DFT results

Within r2SCAN meta-GGA, the neutral oxygen interstitial (O_i) in Pt2LaSrP2 in P6_3/mmc, hexagonal (36-atom supercell) is found to have a D(E) averaged from about 0.4 eV below to about 0.4 eV above EF of 0.279 states/eV per atom.
VTa17N9 in Cm, monoclinic was studied in r2SCAN+SOC, where its D(E) averaged from about 0.4 eV below to about 0.4 eV above EF equals 0.370 states/eV per atom.
CoZrSi in Pnma, orthorhombic was studied in DFT (PBEsol), where its D(E) averaged from about 0.4 eV below to about 0.4 eV above EF equals 0.708 states/eV per atom.
A phosphorus atom occupying a nitrogen lattice site (PN) in antiperovskite GaCr3N (on 1 of 8 sublattice sites) was studied in r2SCAN+rVV10, where its D(E) averaged from about 0.4 eV below to about 0.4 eV above EF equals 0.967 states/eV per atom.
Within DFT (PBEsol), Pd7InSb2As2 in C2/m is found to have a D(E) averaged from about 0.4 eV below to about 0.4 eV above EF of 0.344 states/eV per atom.
Zr2ZnN in P63/mmc was studied in DFT (PBEsol), where its D(E) averaged from about 0.4 eV below to about 0.4 eV above EF equals 0.550 states/eV per atom.
Within DFT (PBEsol), Cr3TiC2Si2 in P3m1, trigonal is found to have a D(E) averaged from about 0.4 eV below to about 0.4 eV above EF of 0.782 states/eV per atom, a spin polarisation of the electronic states near the Fermi level of 4.43 % and a maximum local spin moment of 0.458 μ_B.
The neutral boron interstitial (B_i) in Ta2Be17 in R-3m, rhombohedral (38-atom supercell) was studied in WC, where its D(E) averaged from about 0.4 eV below to about 0.4 eV above EF equals 0.172 states/eV per atom.
Bi4Sn2In5 in P2/m, monoclinic was studied in vdW-DF3-opt2, where its D(E) averaged from about 0.4 eV below to about 0.4 eV above EF equals 0.505 states/eV per atom.
Ti5Si4 in P4_12_12, tetragonal was studied in AM05, where its D(E) averaged from about 0.4 eV below to about 0.4 eV above EF equals 0.643 states/eV per atom.
TiNi9Zn2 in P4/mmm was studied in vdW-DF2, where its D(E) averaged from about 0.4 eV below to about 0.4 eV above EF equals 1.041 states/eV per atom, its spin polarisation of the electronic states near the Fermi level equals -23.63 % and its maximum local spin moment equals 0.377 μ_B.
The neutral hydrogen interstitial (H_i) in Ni in R-3m, rhombohedral (27-atom supercell) was studied in r2SCAN meta-GGA, where its D(E) averaged from about 0.4 eV below to about 0.4 eV above EF equals 1.159 states/eV per atom, its spin polarisation of the electronic states near the Fermi level equals -72.99 % and its maximum local spin moment equals 0.794 μ_B.
Within DFT (PBEsol), the neutral hydrogen interstitial (H_i) in InZrHf2C in P4/mmm, tetragonal (30-atom supercell) is found to have a D(E) averaged from about 0.4 eV below to about 0.4 eV above EF of 0.487 states/eV per atom.
Within optB88-vdW, a neutral missing rhodium atom (Va_Rh) (next to 8 Rh and 4 V) in GaRh6V in P4/mmm, tetragonal (32-atom supercell) is found to have a D(E) averaged from about 0.4 eV below to about 0.4 eV above EF of 0.930 states/eV per atom.
Within HSE06+D3(BJ), a neutral S vacancy (site 5 of 9) in Hf4ZrS9Te in P3m1 (45-atom cell) is found to have a D(E) averaged from about 0.4 eV below to about 0.4 eV above EF of 0.239 states/eV per atom.
A silicon atom occupying an aluminum lattice site (SiAl) in AlZr5Sb3 in P6_3/mcm, hexagonal (on 1 of 4 sublattice sites) was studied in r2SCAN meta-GGA, where its D(E) averaged from about 0.4 eV below to about 0.4 eV above EF equals 0.425 states/eV per atom.
Neutral cadmium on the tin site (CdSn) in ordered CdSn0.5Ge0.5As2 in I-42m, tetragonal (32-atom supercell) was studied in HISS, where its D(E) averaged from about 0.4 eV below to about 0.4 eV above EF equals 0.254 states/eV per atom.
Within r2SCAN meta-GGA, a neutral missing palladium atom (VPd) (next to 9 Pd and 3 Rh) in Pd4Rh in R-3m, rhombohedral (35-atom supercell) is found to have a D(E) averaged from about 0.4 eV below to about 0.4 eV above EF of 1.589 states/eV per atom.
Neutral titanium on the iridium site (TiIr) in Ga3Ir2Ti3 in P-62m, hexagonal (24-atom supercell) was studied in TASK, where its D(E) averaged from about 0.4 eV below to about 0.4 eV above EF equals 0.582 states/eV per atom.
A chromium atom occupying a tungsten lattice site (CrW) in WZnF6 in R-3, rhombohedral (on 1 of 4 sublattice sites) was studied in HSE06 hybrid DFT, where its D(E) averaged from about 0.4 eV below to about 0.4 eV above EF equals 0.135 states/eV per atom, its spin polarisation of the electronic states near the Fermi level equals 100 %, its net magnetic moment of the simulation cell (spin only) equals 8 μ_B and its maximum local spin moment equals 2.609 μ_B.
Within DFT-LDA, TaHfS2Se2 in C2/m, monoclinic is found to have a D(E) averaged from about 0.4 eV below to about 0.4 eV above EF of 0.383 states/eV per atom.
WPdP2 in P6_3/mmc, hexagonal was studied in r2SCAN meta-GGA, where its D(E) averaged from about 0.4 eV below to about 0.4 eV above EF equals 0.260 states/eV per atom.
Neutral nickel on the indium site (NiIn) (9-fold site) in In5NiLa3 in P31m, trigonal (27-atom supercell) was studied in HISS, where its D(E) averaged from about 0.4 eV below to about 0.4 eV above EF equals 0.385 states/eV per atom.
Sn2TaSSe5 in P3m1, trigonal was studied in rVV10, where its D(E) averaged from about 0.4 eV below to about 0.4 eV above EF equals 0.285 states/eV per atom.